Calculations on the surface reaction SiH<sub>3</sub>CH<sub>3</sub>(ads) → SiH<sub>2</sub>CH<sub>3</sub>(ads) + H(ads) on C49-TiSi<sub>2</sub>(021) with Si termination (lattice parameters a < c < b) with harmonic transition-state theory on RPBE//rev-vdW-DF2 (remark: DFT didn't follow the whole path; the reactant is unbound in this method, so this means little) yield a log10 k<sub>f</sub>(200 °C) in s⁻¹ of 10.4, a log10 k<sub>f</sub>(300 °C) in s⁻¹ of 10.6 and a log10 k<sub>f</sub>(400 °C) in s⁻¹ of 10.8.

Calculations on bis(ethylcyclopentadienyl)ruthenium adsorbed on a full inhibitor layer of (diethylamino)trimethylsilane (bound by SiMe3(NEt2) + H* → SiC3H9* + C4H11N; 2.8 per nm²), less one molecule per cell, on amorphous SiO<sub>2</sub> with 4.1 OH/nm² (surface cell area 1.45 nm²) with transition-state theory on ωB97M-V//r²SCAN+rVV10 (remark: not checked against measurements; one patch of a glass that a learned potential made; the slab has a lower form; with estimated vibrations) yield an activation energy for molecular desorption from the Arrhenius equation at 250 °C of 0.82 eV, a log10 of the first-order rate constant for molecular desorption in s⁻¹ at 150 °C of 8.4, a log10 of the first-order rate constant for molecular desorption in s⁻¹ at 250 °C of 10.3 and a log10 of the first-order rate constant for molecular desorption in s⁻¹ at 350 °C of 11.6.

With LC-ωPBE-D3(BJ)/SMD//B3LYP-D4, we obtain for the reaction H<sub>2</sub>O + [SiH<sub>2</sub>(BH<sub>3</sub>)(SiH<sub>2</sub>OH)]⁻ = SiH<sub>2</sub>(OH)<sub>2</sub> + [SiH<sub>3</sub>(BH<sub>3</sub>)]⁻ (aqueous, as written) (solutes in molecular (undissociated) form, 1 M in pure water, implicit solvation only) (remark: checked against only a few measurements) a free energy of reaction ΔG<sub>r</sub> (T = 25 °C) of -100.8 kJ/mol.

With r²SCAN + T-matrix and Boltzmann transport, we obtain for P at the O position (PO) in cubic MgO [Fm-3m] (charge-neutral paramagnetic centers with 1 unpaired electron, N<sub>def</sub> = 1×10^20 cm^-3) (remark: this method missed its lab check; leaves out scattering by the defect's spin or reorientation; the change in the bonds probably reaches beyond the atoms calculated) a defect contribution to the mean phonon scattering rate at 2 THz of 2.2 ns⁻¹, a defect contribution to the mean phonon scattering rate at 3 THz of 16 ns⁻¹, a defect contribution to the mean phonon scattering rate at 4 THz of 79 ns⁻¹, a defect contribution to the mean phonon scattering rate at 6 THz of 320 ns⁻¹, a defect contribution to the mean phonon scattering rate at 8 THz of 220 ns⁻¹ and a defect contribution to the mean phonon scattering rate at 12 THz of 250 ns⁻¹.

Calculations on RuAl(110) (CsCl type) + 0.25 ML self-adatoms (random lattice sites) (averaged over 2 configurations, surface cell area 101 Å²) with DFT (r2SCAN) (remark: not checked against measurements) yield a share of surface-reflected electrons that conserve k∥ of 0.45 and an interband reflection probability of electrons of 0.40.

With r²SCAN+rVV10, we obtain for SiH3(NEt2) adsorbed on bare Cu(111) (coverage 1.14 per nm², intact) (remark: this method missed its lab check) a binding energy to the surface (negative if bound) of -1.36 eV.

Calculations on Ga-substituted m-phase ZrO<sub>2</sub> (P21/c) with a Ga cation fraction of 12.5% and a compensating O-vacancy fraction of 3.12% (epitaxially strained to the (111) plane of the polar phase at -2% biaxial strain, in its own lowest-energy orientation, single Zr<sub>28</sub>Ga<sub>4</sub>O<sub>62</sub> SQS) with r²SCAN+rVV10 (remark: not checked against measurements; the monoclinic phase is strongly distorted) yield an average clamped static dielectric constant of 22.8, a clamped out-of-plane static permittivity, long axis ≈55° and twofold axis ≈55° from the film normal, normal within its acute angle of 20.9, a mean high-frequency relative permittivity of 4.72, a smallest principal component of the clamped static dielectric tensor of 16.9, an intermediate principal value of the clamped static dielectric tensor of 21.4 and a highest principal static relative permittivity at constant strain of 30.1.

With rev-vdW-DF2, we obtain for the NH<sub>2</sub>* → NH* + H* step on the Al-terminated γ-TiAl(110) slab (remark: not checked against measurements) a ΔE<sub>rxn</sub> (species adsorbed separately) of -0.64 eV.